DFT results

formula	space group	system	method	remark	result
monoclinic HfO2	P21/c	N on O's site next to interstitial H, in its lowest form at each charge	HSE	the pair may not be bound; not checked against measurements	change in formation energy at a hydrostatic volume change of -1.5% (charge -2, Fermi level at the valence band top) 137 meV; change in formation energy at a hydrostatic volume change of +1.5% (charge -2, Fermi level at the valence band top) -91 meV; change in formation energy at +2% biaxial strain in the (001) plane (charge -2, Fermi level at the valence band top) -266 meV; change in formation energy at -1% strain under uniaxial stress along [100] (charge -2, Fermi level at the valence band top) 139 meV; change in formation energy at +1% strain under uniaxial stress along [100] (charge -2, Fermi level at the valence band top) -132 meV
low-density amorphous structure of InGaZnO4 at 4.75 grams per cubic centimetre	-	O atom (neighbours Ga at 1.79 Å (which has 3 O), Zn at 1.92 Å (4 O), In at 2.15 Å (5 O); 2.66 Å from the defect) at an O vacancy (charge +1; the missing O was bonded to 1 In and 2 Ga; nearest metals Ga at 1.9 Å, In at 2.2 Å, Ga at 2.6 Å, Zn at 3.2 Å and Zn at 3.3 Å)	HSE06 on r2SCAN geometries	a learned potential made the glass; this form is never the stable one in HSE06	net s spin on the atom (in its PAW sphere) 0.006 electrons; net p spin on the atom (in its PAW sphere) 0.054 electrons
amorphous Si3N4 surface with 4.3 F/nm² and 4.3 NH/nm²	-	etch step (*N)2SiF2 + HF(g) + NH3(g) → (*N)SiF3 + *NH + NH3(g) (HF breaking the Si-N back bond, with NH3 as the proton's relay; once the site has reacted with 1 HF), fourfold-coordinated Si, initially 1.58/1.58 Å from its F neighbors and 1.72/1.74 Å from its N neighbors, 1.72 Å bond dissociates, 1.16 nm² simulation cell	RPBE//r2SCAN+rVV10	not checked against measurements; a lower adsorbed state, with the proton already passed, may exist; one patch of a glass that a learned potential made; one site of one small amorphous model; the surface is metastable, as it has a lower form	co-adsorption energy of both molecules before reaction (negative if bound) -0.56 eV
gas-phase ion-pair formation e⁻ + MoO(OMe)2 → MoO(OMe)⁻ + OCH3⁺ (rearranged) + e⁻	-	-	ωB97M-V//ωB97X-D3(BJ)	not checked against measurements; a ground state's spin is unsure	thermochemical threshold energy at 0 K 10.01 eV